{"formula": "ZnTe", "sg": "F4̄3m", "case": "slip by 1/6[11-2] on (111), glide set, ε_xx = ε_yy = −2% with z along the slip-plane normal", "xc": "LDA on r2SCAN geometries", "remark": "not checked against measurements", "unstable stacking fault energy γ_usf with relaxation only normal to the slip plane [mJ/m²]": 776, "GSFE at full slip (normal relaxation only) [mJ/m²]": 19.4}
{"formula": "B-doped wurtzite Ga₀.₇₅Sc₀.₂₅N with B on 16.7% of cation sites", "case": "no applied stress, one SQS realization with cell contents Ga₂₈Sc₁₂B₈N₄₈", "xc": "DFT (PBEsol)", "remark": "the same calculation in r2SCAN+rVV10 missed its lab check", "ε_∞,⊥": 6.39, "ion-clamped dielectric constant parallel to c": 6.57}